Computed values

## Ca5 La1 N4 in No. 12
DFT (PBEsol) results
lowest optical phonon at the zone centre (negative if imaginary): 90.11 cm⁻¹

## BaWO4 in P21/m, Se substituting for O (site 2 of 3), 1 in 16
HSE06 hybrid DFT results
remark: doubtful: it includes the strain energy of another functional's geometry
substitution energy: 3.14 eV

## As2 Ba1 O8 Se1 in No. 12
r2SCAN meta-GGA results
remark: doubtful
hole mass (harmonic mean over directions): 1.898 m_e

## O4 Sr2 Tc1 in No. 139, (001) facet, 19.2 Å thick film
r2SCAN meta-GGA results
calculated band gap: 0.00 eV